Calculated properties

formula; space group; theory; result
OsTe2 (osmium ditelluride); Pa-3, no. 205; r2SCAN; "plasmonic quality −ε1/ε2 at 532 nm 0.00; reflectance at 532 nm 46 %; transmittance of daylight through a film 10 nm thick 26 %"
CaCu2Si2; I4/mmm, no. 139; r2SCAN; "plasmonic quality −ε1/ε2 at 532 nm 0.00; reflectance at 532 nm 36 %; transmittance of daylight through a film 10 nm thick 47 %; contrast of the reflectance between polarisations at 532 nm 3 points; ratio of the second-greatest to the greatest of the three principal plasma energies 0.85"